Relaxed structures from a DFT study of these cases:
- N on Si's site with added H near the interface of SiO2 on Si0.75Ge0.25(001) strained to Si
- N on Si's site near the interface of SiO2 on Si0.75Ge0.25(001) strained to Si

They can include metastable forms and reference structures, such as a clean host or a free molecule. Learned potentials proposed many of the starting structures, and made any amorphous part.

A periodic cell (Ge20H6NO69Si112, net moment 1 μB), relaxed in r2SCAN:
208
Lattice="10.8886 0 0 0 10.8886 0 0.5327 0.1803 30.2467" pbc="T T T"
O 2.817 8.231 0.139
O 8.321 2.747 0.25
Si 4.428 4.131 0.647
Si 1.661 7.138 0.594
Si 3.941 9.351 0.615
Si 1.297 1.307 0.695
Si 7.256 1.595 0.771
Si 9.438 3.809 0.847
Si 7.469 7.41 0.757
Si 9.163 9.134 0.75
Si 2.821 5.44 1.829
Si 5.588 8.235 1.926
Si 2.836 0.071 1.965
Si 8.327 5.559 1.976
Si 0.111 8.237 1.975
Si 5.697 2.796 2.072
Si 8.304 10.881 2.092
Si 0.047 2.623 2.166
Si 4.209 6.806 3.244
Si 4.222 1.431 3.325
Si 1.506 4.095 3.297
Si 1.48 9.592 3.346
Si 7.008 4.187 3.406
Si 9.71 6.841 3.378
Si 6.857 9.582 3.393
Si 9.618 1.309 3.52
Si 2.881 8.203 4.646
Si 2.881 2.794 4.697
Ge 0.153 5.436 4.746
Ge 5.536 5.486 4.739
Si 8.301 8.227 4.7
Ge 5.518 0.051 4.781
Si 8.321 2.79 4.779
Ge 0.13 10.858 4.841
Ge 1.528 1.435 6.141
Si 4.193 4.112 6.145
Ge 1.543 6.862 6.118
Ge 6.951 6.882 6.133
Si 4.165 9.531 6.13
Ge 6.936 1.442 6.167
Si 9.675 4.094 6.17
Si 9.605 9.521 6.186
Si 0.138 2.763 7.549
Si 5.553 2.791 7.534
Si 2.877 5.478 7.534
Si 8.316 5.473 7.5
Si 5.553 8.231 7.522
Si 11.002 8.188 7.506
Si 2.854 10.909 7.513
Si 8.29 10.93 7.553
Si 4.192 1.414 8.856
Si 9.649 1.42 8.912
Si 1.516 4.107 8.89
Si 6.96 4.127 8.867
Si 9.653 6.838 8.867
Si 4.216 6.861 8.898
Si 1.479 9.546 8.851
Si 6.911 9.574 8.902
Si 2.843 8.232 10.239
Si 8.295 8.199 10.22
Si 2.889 2.767 10.255
Si 8.317 2.824 10.273
Ge 5.597 5.472 10.272
Ge 11.014 5.465 10.257
Ge 5.505 10.943 10.279
Ge 11.001 10.88 10.266
Ge 6.915 1.468 11.649
Si 9.618 9.499 11.634
Ge 1.538 1.382 11.65
Si 4.232 4.104 11.66
Si 9.65 4.174 11.701
Ge 1.528 6.842 11.672
Ge 6.973 6.873 11.702
Si 4.119 9.583 11.675
Si 8.253 10.883 12.933
Si 11.056 2.788 12.957
Si 2.956 5.49 13.043
Si 10.958 8.145 13.031
Si 5.534 8.272 12.983
Si 5.56 2.816 13.107
Si 8.36 5.554 13.159
Si 2.797 10.887 13.154
Si 9.623 1.411 14.166
Si 1.596 4.072 14.306
Si 6.913 9.569 14.324
Si 4.259 6.946 14.411
Si 1.328 9.462 14.449
Si 4.235 1.376 14.452
Si 6.963 4.205 14.457
Si 9.709 6.917 14.624
Si 8.329 2.691 15.609
Si 10.523 10.694 15.576
Si 3.019 2.878 15.774
Ge 11.159 5.364 15.78
Si 2.755 8.137 15.813
Ge 5.597 10.859 15.843
Ge 5.824 5.805 15.853
N 8.997 9.943 16.195
Si 8.969 8.218 16.582
O 0.406 0.393 16.876
Si 10.056 3.574 16.875
Si 7.364 1.076 17.002
Si 4.301 4.44 16.97
O 2.201 2.246 17.075
Si 4.021 9.583 17.12
Si 1.901 6.385 17.193
O 8.519 10.761 17.342
Si 0.663 1.882 17.461
O 3.13 5.394 17.62
Ge 7.053 7.174 17.595
O 10.097 8.128 17.788
H 3.149 10.544 17.852
O 5.12 3.648 18.133
H 9.601 3.959 18.216
O 6.999 1.8 18.432
O 1.24 6.758 18.636
Si 5.395 8.532 18.666
O 0.453 1.738 19.042
Si 6.363 3.17 19.045
Si 10.657 7.272 19.048
O 7.507 4.313 19.181
O 9.628 6.043 19.307
Si 8.01 5.842 19.429
O 5.96 9.813 19.542
O 4.729 7.5 19.767
O 10.856 8.147 20.38
Si 10.861 1.302 20.499
O 5.759 2.916 20.505
O 9.242 1.177 20.723
O 0.581 10.717 20.825
O 7.731 6.24 20.986
Si 5.587 10.354 21.032
O 4.531 0.682 21.077
O 3.168 2.892 21.234
Si 4.63 2.256 21.449
Si 4.53 7.596 21.38
Si 10.803 9.367 21.425
O 0.522 2.462 21.451
O 3.007 7.165 21.715
O 9.236 9.651 21.744
O 6.949 10.922 21.679
Si 8.533 0.219 21.839
O 1.536 4.861 21.833
O 4.9 9.116 21.829
Si 1.79 3.252 22.032
O 5.502 6.605 22.194
Si 7 6.056 22.419
Si 2.326 6.02 22.636
O 0.69 9.02 22.79
O 6.975 4.493 22.851
O 5.167 2.51 22.959
O 8.807 0.856 23.293
O 3.51 5.23 23.402
O 1.838 2.741 23.556
O 7.688 6.925 23.604
O 1.378 6.701 23.747
Si 6.191 3.437 23.804
Si 0.635 8.091 24.105
H 2.268 3.256 24.245
O 10.002 7.765 24.479
O 7.212 2.488 24.61
Si 8.134 1.168 24.721
O 5.37 4.29 24.912
Si 3.987 5.112 24.928
Si 8.576 7.204 24.93
O 7.236 10.773 25.171
O 1.343 8.82 25.346
O 2.8 4.259 25.635
O 4.165 6.58 25.552
O 9.351 1.471 25.742
O 8.751 5.798 25.73
O 7.929 8.323 25.922
O 5.427 8.883 26.012
H 2.876 10.664 26.123
Si 6.902 9.552 26.186
O 0.759 2.756 26.441
Si 2.123 9.498 26.591
Si 4.532 7.692 26.667
Si 10.155 2.271 26.886
Si 2.048 3.607 26.908
O 9.325 3.625 27.243
Si 8.963 5.209 27.223
O 3.164 8.383 27.196
O 3.12 2.635 27.625
O 5.271 4.206 27.667
O 1.049 9.98 27.709
O 6.966 10.202 27.677
O 5.353 6.891 27.826
O 1.656 4.83 27.876
O 10.182 6.05 27.916
O 5.407 1.488 27.953
O 7.585 5.429 28.034
O 10.337 1.221 28.112
Si 4.588 2.849 28.262
Si 6.009 5.498 28.347
Si 6.17 0.268 28.718
Si 0.572 5.582 28.803
Si 11.036 10.796 28.775
O 9.941 9.782 29.42
O 1.348 6.805 29.52
O 5.094 10.24 29.516
H 7.732 7.352 29.567
O 7.219 0.969 29.718
O 4.468 3.125 29.855
O 10.906 4.51 29.866
O 1.032 0.37 30.043
H 2.362 2.476 30.001
O 5.792 5.39 29.956

A periodic cell (Ge20H6NO69Si112, net moment 1 μB), relaxed in r2SCAN:
208
Lattice="10.8886 0 0 0 10.8886 0 0.5327 0.1803 30.2467" pbc="T T T"
O 2.84 8.216 0.16
O 8.338 2.742 0.253
Si 4.425 4.143 0.643
Si 1.68 7.126 0.612
Si 3.96 9.338 0.643
Si 1.311 1.278 0.696
Si 7.264 1.592 0.76
Si 7.488 7.401 0.778
Si 9.181 9.13 0.764
Si 9.463 3.793 0.858
Si 2.835 5.436 1.858
Si 2.85 0.06 1.987
Si 8.354 5.548 1.991
Si 0.129 8.232 1.992
Si 5.61 8.225 1.957
Si 5.707 2.8 2.062
Si 8.311 10.88 2.097
Si 0.062 2.595 2.179
Si 4.242 1.433 3.336
Si 1.522 4.078 3.315
Si 4.227 6.799 3.276
Si 7.022 4.179 3.416
Si 9.732 6.834 3.398
Si 1.496 9.583 3.373
Si 6.883 9.581 3.419
Si 9.623 1.299 3.541
Si 2.905 2.791 4.722
Si 2.902 8.2 4.678
Si 8.335 8.227 4.729
Ge 5.541 0.055 4.801
Si 8.335 2.791 4.802
Ge 0.178 5.431 4.769
Ge 5.559 5.478 4.767
Ge 0.141 10.854 4.867
Ge 1.542 1.438 6.164
Ge 6.958 1.443 6.2
Si 4.216 4.107 6.182
Si 9.692 4.099 6.195
Ge 1.572 6.853 6.154
Ge 6.971 6.891 6.155
Si 4.188 9.537 6.158
Si 9.646 9.504 6.233
Si 8.347 5.498 7.522
Si 2.869 10.913 7.538
Si 0.159 2.773 7.579
Si 5.577 2.79 7.578
Si 2.904 5.476 7.581
Si 0.172 8.183 7.57
Si 5.575 8.237 7.555
Si 8.317 10.92 7.578
Si 4.191 1.415 8.892
Si 9.69 1.396 8.929
Si 1.528 4.118 8.943
Si 6.996 4.153 8.881
Si 9.685 6.844 8.919
Si 4.247 6.869 8.945
Si 1.553 9.542 8.929
Si 6.931 9.582 8.939
Si 8.355 2.821 10.246
Si 2.89 2.764 10.304
Ge 5.639 5.49 10.309
Ge 11.039 5.479 10.336
Si 8.342 8.235 10.26
Ge 5.495 10.934 10.312
Ge 11.048 10.877 10.317
Si 2.934 8.244 10.352
Ge 6.882 1.541 11.591
Ge 1.588 1.343 11.735
Si 4.237 4.132 11.67
Si 9.693 4.084 11.722
Ge 7.043 6.889 11.728
Si 9.639 9.545 11.707
Ge 1.529 6.908 11.754
Si 4.241 9.569 11.844
Si 8.246 0.15 12.867
Si 11.097 2.732 13.055
Si 5.55 2.833 13.107
Si 2.985 5.527 13.058
Si 8.379 5.465 13.105
Si 10.947 8.195 13.159
Si 5.761 8.299 13.172
Si 2.83 10.857 13.285
Si 9.516 1.488 14.263
Si 1.693 4.038 14.32
Si 6.897 4.262 14.435
Si 4.319 6.947 14.43
Si 4.311 1.379 14.502
Si 7.168 9.763 14.485
Si 9.767 6.688 14.563
Si 1.361 9.44 14.662
N 8.602 9.383 15.443
Si 8.261 2.878 15.649
Si 2.969 2.752 15.808
Ge 0.381 5.32 15.766
O 0.335 10.042 15.839
Ge 5.679 5.687 15.91
Si 2.878 8.119 15.859
Si 9.701 10.725 15.889
Ge 5.696 10.946 15.942
Si 8.819 7.924 16.344
O 1.965 1.865 16.798
Si 10.03 3.689 16.917
Si 7.449 1.25 17.103
Si 4.166 4.337 17.094
Si 0.385 1.739 17.197
Si 1.915 6.417 17.201
Si 4.081 9.633 17.152
O 8.813 0.312 17.258
Ge 6.943 7.085 17.574
O 9.905 8.193 17.579
O 3.038 5.349 17.746
H 3.152 10.566 17.849
O 5.068 3.658 18.267
H 9.688 4.027 18.308
O 1.135 6.929 18.533
O 7.002 1.859 18.552
O 11.138 1.213 18.723
Si 5.418 8.561 18.693
Si 10.536 7.447 18.889
Si 6.36 3.228 19.138
O 7.525 4.348 19.206
O 9.56 6.202 19.264
Si 7.963 5.898 19.438
O 6.041 9.82 19.568
O 4.75 7.549 19.812
O 10.733 8.416 20.154
Si 10.845 1.291 20.303
O 5.814 2.999 20.622
O 9.259 1.252 20.712
O 0.616 2.656 20.831
O 4.557 0.732 21.031
O 7.705 6.252 21.01
Si 5.629 10.41 21.03
O 0.61 10.84 20.951
O 3.209 2.956 21.213
Si 4.557 7.667 21.423
Si 10.78 9.451 21.385
Si 4.645 2.291 21.477
O 1.569 4.981 21.625
O 6.963 0.137 21.683
Si 1.731 3.355 21.756
O 3.028 7.264 21.762
O 9.237 9.751 21.791
Si 8.547 0.324 21.851
O 4.947 9.186 21.854
O 5.5 6.657 22.251
Si 6.986 6.066 22.45
Si 2.321 6.055 22.572
O 0.673 8.917 22.68
O 6.933 4.503 22.888
O 5.125 2.496 23.013
O 8.791 0.979 23.303
O 1.456 2.814 23.253
O 3.459 5.199 23.339
O 7.706 6.918 23.625
O 1.34 6.656 23.707
Si 6.146 3.448 23.842
H 1.904 3.216 24.005
Si 0.63 8.069 24.05
O 10.007 7.791 24.489
Si 8.096 1.196 24.739
O 7.157 2.51 24.674
O 5.302 4.311 24.92
Si 3.9 5.099 24.882
Si 8.589 7.214 24.948
O 7.218 10.766 25.136
O 1.375 8.839 25.249
O 4.06 6.57 25.514
O 2.713 4.219 25.554
O 9.293 1.469 25.79
O 8.786 5.816 25.756
O 7.928 8.333 25.928
O 5.415 8.851 25.956
H 2.847 10.693 26.094
Si 6.876 9.549 26.158
O 0.729 2.723 26.422
Si 2.102 9.51 26.534
Si 4.491 7.679 26.614
Si 10.128 2.267 26.911
Si 2.011 3.598 26.869
O 3.145 8.405 27.155
O 9.328 3.637 27.274
Si 8.96 5.221 27.251
O 3.097 2.656 27.606
O 1.006 9.97 27.644
O 6.918 10.207 27.648
O 5.266 4.191 27.658
O 1.614 4.833 27.823
O 5.314 6.872 27.769
O 5.364 1.479 27.973
O 7.562 5.441 28.025
O 10.158 6.06 27.984
O 10.332 1.221 28.138
Si 4.561 2.853 28.261
Si 5.982 5.498 28.324
Si 6.157 0.268 28.719
Si 0.578 5.571 28.815
Si 11.045 10.782 28.761
O 9.962 9.773 29.432
O 1.384 6.777 29.532
O 5.114 10.231 29.548
H 7.739 7.343 29.59
O 7.23 0.976 29.694
O 4.444 3.144 29.853
O 10.948 4.484 29.883
O 5.76 5.41 29.935
O 1.089 0.341 30.002
H 2.372 2.467 30.024

A periodic cell (Ge20H6NO69Si112, charge -1), relaxed in r2SCAN:
208
Lattice="10.8886 0 0 0 10.8886 0 0.5327 0.1803 30.2467" pbc="T T T"
O 2.833 8.195 0.124
O 8.345 2.711 0.232
Si 1.671 7.107 0.58
Si 3.949 9.32 0.612
Si 1.298 1.286 0.701
Si 4.431 4.12 0.65
Si 7.481 7.375 0.746
Si 9.166 9.104 0.737
Si 7.267 1.572 0.757
Si 9.458 3.777 0.83
Si 2.83 5.419 1.83
Si 5.605 8.205 1.918
Si 2.844 0.038 1.954
Si 8.348 5.523 1.957
Si 0.123 8.207 1.954
Si 5.713 2.774 2.055
Si 8.315 10.853 2.076
Si 0.067 2.609 2.167
Si 4.233 6.775 3.237
Si 4.244 1.396 3.305
Si 1.532 4.067 3.301
Si 1.498 9.551 3.332
Si 7.034 4.151 3.393
Si 9.737 6.799 3.356
Si 6.885 9.548 3.386
Si 9.638 1.273 3.503
Si 2.905 8.168 4.635
Si 2.912 2.756 4.686
Ge 0.179 5.407 4.742
Ge 5.565 5.449 4.727
Si 8.34 8.184 4.681
Si 8.346 2.752 4.768
Ge 0.152 10.819 4.822
Ge 5.544 10.907 4.766
Ge 1.558 1.39 6.119
Si 4.23 4.069 6.135
Ge 1.581 6.822 6.113
Ge 6.987 6.845 6.113
Si 4.196 9.493 6.115
Ge 6.969 1.398 6.157
Si 9.704 4.054 6.156
Si 9.658 9.459 6.172
Si 0.17 2.715 7.526
Si 5.594 2.753 7.528
Si 2.916 5.435 7.524
Si 8.355 5.444 7.481
Si 0.183 8.152 7.521
Si 5.585 8.187 7.501
Si 2.886 10.87 7.495
Si 8.325 10.855 7.516
Si 4.218 1.372 8.837
Si 7.004 4.1 8.85
Si 9.691 1.328 8.856
Si 1.549 4.06 8.867
Si 4.265 6.817 8.887
Si 9.698 6.8 8.853
Si 1.577 9.496 8.882
Si 6.945 9.52 8.885
Si 2.923 2.729 10.239
Si 8.366 2.739 10.186
Ge 11.058 5.418 10.235
Si 8.325 8.142 10.208
Ge 11.048 10.822 10.246
Ge 5.642 5.445 10.271
Si 2.973 8.194 10.294
Ge 5.526 10.888 10.25
Ge 1.596 1.314 11.626
Ge 6.901 1.471 11.573
Si 9.7 4.038 11.608
Si 4.264 4.074 11.645
Ge 1.564 6.819 11.642
Si 9.661 9.442 11.608
Ge 7.056 6.787 11.725
Si 4.317 9.511 11.784
Si 8.31 10.955 12.795
Si 0.254 2.759 12.926
Si 3.013 5.489 13.017
Si 10.906 7.991 13.006
Si 5.581 2.787 13.101
Si 8.436 5.355 13.071
Si 2.842 10.813 13.125
Si 5.863 8.286 13.172
Si 9.626 1.441 14.088
Si 1.641 4.073 14.293
Si 1.3 9.405 14.333
Si 4.248 1.348 14.424
Si 4.351 6.947 14.372
Si 6.995 4.122 14.496
Si 9.517 6.802 14.523
Si 7.352 9.753 14.54
Si 10.353 10.534 15.335
N 8.831 9.626 15.596
Si 8.308 2.546 15.691
Ge 11.046 5.324 15.66
Si 2.742 8.11 15.667
Si 2.973 2.804 15.766
Ge 5.794 5.762 15.891
Ge 5.595 10.854 15.85
O 10.866 0.247 16.778
O 2.041 1.946 16.842
Si 10.036 3.535 16.874
Si 4.131 4.488 17.037
Si 1.728 6.461 17.021
Si 3.901 9.581 17.03
Si 7.2 1.052 17.226
Si 8.485 9.203 17.247
Si 0.504 1.691 17.33
O 2.921 5.468 17.579
Ge 6.903 7.365 17.621
H 2.99 10.59 17.634
O 8.003 10.653 17.895
O 9.789 8.715 18.11
H 9.616 3.945 18.233
O 4.876 3.862 18.348
O 1.009 7.108 18.34
O 6.771 2.013 18.478
Si 5.161 8.569 18.682
O 0.45 1.483 18.928
Si 10.512 7.569 19.012
Si 6.213 3.385 19.114
O 7.382 4.513 19.141
O 9.517 6.29 19.186
Si 7.91 6.042 19.391
O 5.71 9.882 19.532
O 4.52 7.575 19.833
Si 10.865 1.288 20.433
O 10.915 8.184 20.456
O 5.739 3.092 20.623
O 9.249 1.168 20.686
O 7.711 6.339 20.996
Si 5.514 10.417 21.041
O 0.611 10.773 20.965
O 4.523 0.793 21.154
O 0.505 2.582 21.218
O 3.148 2.984 21.29
Si 4.455 7.68 21.446
Si 4.613 2.366 21.517
Si 10.827 9.402 21.503
O 6.946 10.908 21.593
Si 8.517 0.237 21.804
O 1.494 4.955 21.79
O 9.251 9.681 21.798
O 2.948 7.274 21.863
O 4.86 9.193 21.895
Si 1.709 3.337 21.956
O 5.46 6.664 22.201
Si 6.966 6.126 22.414
Si 2.271 6.057 22.676
O 6.964 4.562 22.865
O 0.695 9.036 22.876
O 5.131 2.587 23.041
O 8.724 0.926 23.252
O 3.457 5.232 23.407
O 1.598 2.819 23.48
O 7.647 6.983 23.616
Si 6.19 3.518 23.838
O 1.307 6.668 23.818
H 2.117 3.243 24.171
Si 0.609 8.083 24.167
O 9.966 7.796 24.517
O 7.199 2.551 24.645
Si 8.089 1.201 24.701
O 5.38 4.398 24.935
Si 3.945 5.124 24.931
Si 8.537 7.23 24.942
O 7.185 10.801 25.144
O 1.326 8.779 25.421
O 2.8 4.192 25.609
O 4.051 6.593 25.576
O 9.324 1.456 25.718
O 8.713 5.818 25.732
O 7.9 8.351 25.932
O 5.397 8.877 25.982
H 2.86 10.659 26.108
Si 6.861 9.573 26.16
O 0.747 2.712 26.422
Si 2.122 9.503 26.624
Si 4.508 7.696 26.669
Si 10.133 2.252 26.863
Si 2.029 3.576 26.886
O 9.321 3.621 27.204
Si 8.945 5.202 27.212
O 3.177 8.417 27.25
O 3.088 2.62 27.64
O 5.236 4.195 27.664
O 1.064 10.011 27.739
O 6.933 10.216 27.651
O 1.624 4.825 27.814
O 5.358 6.878 27.794
O 10.158 6.038 27.922
O 5.377 1.482 27.956
O 7.566 5.388 28.028
O 10.3 1.209 28.098
Si 4.56 2.841 28.27
Si 5.991 5.481 28.335
Si 6.153 0.265 28.714
Si 0.565 5.559 28.783
Si 11.007 10.8 28.785
O 9.923 9.759 29.402
O 1.36 6.768 29.501
O 5.095 10.222 29.513
H 7.745 7.317 29.555
O 7.218 0.963 29.697
O 10.923 4.467 29.836
O 4.455 3.118 29.86
O 5.774 5.384 29.943
H 2.371 2.426 29.984
O 0.967 0.381 30.071

A periodic cell (Ge20H6NO69Si112, net moment 1 μB), relaxed in r2SCAN:
208
Lattice="10.8886 0 0 0 10.8886 0 0.5327 0.1803 30.2467" pbc="T T T"
O 2.836 8.201 0.128
O 8.347 2.719 0.233
Si 4.429 4.125 0.643
Si 1.672 7.114 0.574
Si 3.952 9.327 0.608
Si 1.297 1.289 0.695
Si 7.27 1.578 0.75
Si 7.479 7.381 0.742
Si 9.166 9.108 0.732
Si 9.461 3.786 0.827
Si 2.83 5.425 1.825
Si 2.845 0.046 1.949
Si 0.123 8.214 1.949
Si 5.607 8.211 1.916
Si 5.714 2.78 2.048
Si 8.347 5.531 1.954
Si 8.317 10.859 2.07
Si 0.07 2.616 2.164
Si 4.231 6.782 3.232
Si 4.245 1.406 3.299
Si 1.531 4.077 3.296
Si 1.499 9.559 3.325
Si 7.032 4.157 3.387
Si 9.737 6.809 3.352
Si 6.887 9.556 3.381
Si 9.638 1.281 3.497
Si 2.905 8.177 4.628
Si 2.913 2.766 4.68
Ge 0.177 5.417 4.735
Ge 5.564 5.456 4.72
Si 8.342 8.195 4.679
Si 8.345 2.759 4.76
Ge 0.152 10.827 4.815
Ge 5.543 10.916 4.758
Ge 1.556 1.399 6.109
Si 4.228 4.079 6.13
Si 9.702 4.064 6.146
Ge 1.579 6.832 6.104
Ge 6.986 6.854 6.103
Si 4.196 9.504 6.106
Ge 6.967 1.407 6.15
Si 9.659 9.473 6.172
Si 0.169 2.727 7.514
Si 5.591 2.761 7.522
Si 2.911 5.446 7.516
Si 8.351 5.451 7.471
Si 0.185 8.162 7.517
Si 5.587 8.198 7.489
Si 2.885 10.881 7.485
Si 8.323 10.87 7.513
Si 4.213 1.381 8.831
Si 7 4.11 8.842
Si 9.696 6.806 8.841
Si 9.689 1.351 8.851
Si 1.547 4.067 8.86
Si 4.265 6.828 8.872
Si 1.579 9.509 8.875
Si 6.943 9.53 8.876
Si 2.917 2.738 10.234
Si 8.358 2.756 10.187
Ge 11.05 5.425 10.225
Si 8.325 8.148 10.193
Ge 11.051 10.844 10.232
Ge 5.525 10.898 10.24
Ge 5.627 5.448 10.259
Si 2.984 8.21 10.281
Ge 1.589 1.331 11.626
Ge 6.895 1.48 11.565
Si 4.255 4.081 11.643
Si 9.701 4.051 11.614
Ge 1.59 6.807 11.609
Si 9.649 9.469 11.58
Ge 7.03 6.811 11.701
Si 4.316 9.53 11.779
Si 8.297 10.96 12.788
Si 0.239 2.759 12.941
Si 10.986 8.077 12.941
Si 3.008 5.491 13.024
Si 5.573 2.792 13.093
Si 8.356 5.34 13.051
Si 2.85 10.838 13.121
Si 5.842 8.285 13.168
Si 9.615 1.424 14.093
Si 1.639 4.069 14.297
Si 9.75 6.661 14.34
Si 4.252 1.36 14.428
Si 4.349 6.938 14.38
Si 1.337 9.429 14.352
Si 6.969 4.11 14.519
Si 7.338 9.748 14.524
Si 10.34 10.498 15.321
N 8.841 9.511 15.548
Si 8.296 2.533 15.691
Ge 11.087 5.288 15.749
Si 2.759 8.11 15.683
Si 2.962 2.792 15.781
Ge 5.591 10.856 15.85
Ge 5.778 5.748 15.906
O 10.828 0.214 16.769
O 2.015 1.908 16.818
Si 10.014 3.498 16.901
Si 3.917 9.581 17.044
Si 4.13 4.466 17.061
Si 1.762 6.478 17.068
Si 7.199 1.035 17.23
Si 8.489 9.156 17.223
Si 0.488 1.648 17.333
O 2.938 5.464 17.609
Ge 6.904 7.335 17.637
H 3.001 10.589 17.642
O 8.021 10.623 17.837
O 9.797 8.674 18.077
O 4.895 3.822 18.344
H 9.608 3.918 18.257
O 1.027 7.108 18.375
O 6.791 1.982 18.492
Si 5.173 8.563 18.696
O 0.446 1.436 18.923
Si 10.513 7.56 19.028
Si 6.228 3.357 19.129
O 7.396 4.487 19.133
O 9.527 6.271 19.183
Si 7.924 6.012 19.407
O 5.735 9.873 19.532
O 4.525 7.567 19.831
Si 10.871 1.276 20.442
O 10.89 8.193 20.462
O 5.75 3.078 20.632
O 9.256 1.162 20.688
O 7.72 6.314 21.001
Si 5.526 10.412 21.045
O 0.619 10.769 20.984
O 4.529 0.784 21.144
O 0.52 2.587 21.187
O 3.159 2.978 21.285
Si 4.618 2.354 21.527
Si 4.46 7.671 21.45
Si 10.828 9.402 21.528
O 6.954 10.91 21.593
Si 8.523 0.244 21.821
O 1.505 4.954 21.777
O 9.255 9.687 21.825
Si 1.717 3.336 21.947
O 2.951 7.27 21.859
O 4.87 9.184 21.888
O 5.466 6.652 22.19
Si 6.968 6.11 22.424
Si 2.276 6.052 22.677
O 6.962 4.548 22.869
O 0.706 9.022 22.886
O 5.135 2.573 23.048
O 8.723 0.949 23.256
O 3.465 5.228 23.403
O 1.593 2.813 23.466
O 7.645 6.974 23.618
O 1.312 6.655 23.819
Si 6.188 3.509 23.851
H 2.103 3.233 24.167
Si 0.611 8.067 24.178
O 9.966 7.78 24.51
Si 8.091 1.202 24.713
O 7.195 2.549 24.666
O 5.377 4.395 24.938
Si 3.942 5.123 24.933
Si 8.537 7.222 24.946
O 7.193 10.793 25.138
O 1.319 8.76 25.437
O 2.794 4.19 25.601
O 4.047 6.592 25.576
O 9.326 1.451 25.728
O 8.708 5.809 25.735
O 7.904 8.347 25.933
O 5.402 8.873 25.973
H 2.853 10.654 26.093
Si 6.864 9.569 26.158
O 0.747 2.713 26.421
Si 2.124 9.5 26.626
Si 4.511 7.697 26.665
Si 10.136 2.252 26.869
Si 2.029 3.577 26.884
O 9.323 3.619 27.213
Si 8.946 5.199 27.216
O 3.186 8.421 27.253
O 3.091 2.622 27.637
O 6.934 10.215 27.647
O 5.239 4.198 27.665
O 1.073 10.013 27.746
O 1.629 4.825 27.815
O 5.364 6.88 27.789
O 10.16 6.04 27.92
O 5.381 1.485 27.956
O 7.571 5.389 28.038
O 10.308 1.213 28.107
Si 4.561 2.843 28.267
Si 5.994 5.485 28.333
Si 6.157 0.268 28.708
Si 0.569 5.565 28.778
Si 11.011 10.8 28.786
O 9.924 9.758 29.399
O 1.364 6.776 29.497
O 5.101 10.227 29.515
H 7.74 7.322 29.552
O 7.224 0.964 29.693
O 10.929 4.479 29.842
O 4.452 3.12 29.86
O 5.771 5.392 29.942
H 2.363 2.424 29.971
O 0.961 0.373 30.085
